DFT results

DFT-r2SCAN predicts that N_O defect near the interface between amorphous Al₂O₃ and the amorphous InGaZn₄O₇ beneath it (0.8 Å into the amorphous Al2O3 from interface 1, at a site bonded to 2 Al + 1 Zn) (remark: one site in one model; one charge is only metastable; the glass itself may hold the carrier; the same calculation in HSE06 missed its lab check) has a transition level above valence band of amorphous InGaZn4O7 (+1/0) of -0.60 eV.